1. ZrPd6Cu (P4/mmm, tetragonal): r²SCAN volume-specific absorption cross-section σ_abs/V of a small sphere in H₂O (400–700 nm) 10 μm²/μm³, volume-specific absorption cross-section σ_abs/V of a small sphere in H₂O (700–1350 nm) 5.4 μm²/μm³
2. Sr2Pd6AuSb (C2/m): r²SCAN volume-specific absorption cross-section σ_abs/V of a small sphere in H₂O (400–700 nm) 20 μm²/μm³, volume-specific absorption cross-section σ_abs/V of a small sphere in H₂O (700–1350 nm) 6.0 μm²/μm³
3. La5Y3Se8 (R-3m): r²SCAN+rVV10 volume-specific absorption cross-section σ_abs/V of a small sphere in H₂O (400–700 nm) 43 μm²/μm³, volume-specific absorption cross-section σ_abs/V of a small sphere in H₂O (700–1350 nm) 13 μm²/μm³
4. Ru2MoSi (P4/mmm, tetragonal): r²SCAN volume-specific absorption cross-section σ_abs/V of a small sphere in H₂O (400–700 nm) 8.6 μm²/μm³, volume-specific absorption cross-section σ_abs/V of a small sphere in H₂O (700–1350 nm) 4.2 μm²/μm³
5. NdRhGe2 (Cmcm): r²SCAN volume-specific absorption cross-section σ_abs/V of a small sphere in H₂O (400–700 nm) 19 μm²/μm³, volume-specific absorption cross-section σ_abs/V of a small sphere in H₂O (700–1350 nm) 7.4 μm²/μm³
6. YSc2Pd9 (P4/mmm, tetragonal): r²SCAN volume-specific absorption cross-section σ_abs/V of a small sphere in H₂O (400–700 nm) 8.3 μm²/μm³, volume-specific absorption cross-section σ_abs/V of a small sphere in H₂O (700–1350 nm) 5.6 μm²/μm³
7. Nb4Rh (R-3m, rhombohedral): r²SCAN volume-specific absorption cross-section σ_abs/V of a small sphere in H₂O (400–700 nm) 11 μm²/μm³, volume-specific absorption cross-section σ_abs/V of a small sphere in H₂O (700–1350 nm) 2.5 μm²/μm³
8. Hf2V3Rh (R-3m, rhombohedral): r²SCAN volume-specific absorption cross-section σ_abs/V of a small sphere in H₂O (400–700 nm) 13 μm²/μm³, volume-specific absorption cross-section σ_abs/V of a small sphere in H₂O (700–1350 nm) 2.9 μm²/μm³